DFT results

Within r2SCAN, from the optical spectrum, SrAu₂Ga₂ (P4/nmm) is found to have a Drude plasma frequency of 5.23 eV.
Ba₃GeN₃H (R3m) was studied in HSE06, where its calculated min. direct gap equals 1.46 eV and its volumetric mass density equals 5.17 g/cc.
Ba₂LaSbO₆ (R-3) was studied in r2SCAN, of the electrons alone, at long wavelengths, where its refraction index equals 2.003 and its optical anisotropy Δn equals 0.022.
Within phonons alone in r2SCAN, at 300 K, Y4P3Se (Pm-3m) is found to have a mean free path of conduction electrons at room temperature with the r2SCAN meta-GGA of 15.2 nm.